Crystal, Space group, Case, Functional, Result
V₃SiN, No. 63, "neutral nitrogen monovacancy, in the nitrogen-rich limit", r²SCAN, formation energy E_f 2.7 eV
Ca₃SbBO₃, No. 194, -, HSE06, atomic volume 18 Å3/atom
NiGeP (101̄) surface, No. 14, slab: large, r²SCAN, energy of carbon adsorption with the regularized-restored SCAN (r²SCAN) functional 3.27 eV; energy of oxygen adsorption with the regularized-restored SCAN (r²SCAN) functional 0.45 eV; r2SCAN-calculated ΔΔE_ads(C − O) 2.821 eV
LiLaW2O8, P-1, -, HSE06, calculated VBM–CBM gap 5.2 eV